## Ti2Pd3Ag(110) in #123, t_film = 8.0 Å
PBEsol results
surface energy: 1.8 J/m2

## MnAu2Zn, (110)-cut slab, about 9 Å thick, with palladium in place of the outermost gold
HSE06 results
net moment: 1.2 μB/atom

## PtAg3 in #221
HSE12s results
density of states within about 0.4 eV of the Fermi level: 0.222 states/eV per atom

## CdHg2Zn2Te5 in P1, Li substituting for Zn (site 2 of 2), 1 in 6
PBEsol results
substitution energy: -0.5 eV